CoFeNi in C2/m | MEAM (force field) | volume per atom 11 Å³/atom
ZrTi2N3 in I4/mmm, (110) surface, 6.5 Å film | PBEsol | average nearest-neighbor distance ⟨dNN⟩ 2.066 Å | slab thickness between the outermost nuclei 4.621 Å | minimum atomic pair distance r_min 1.977 Å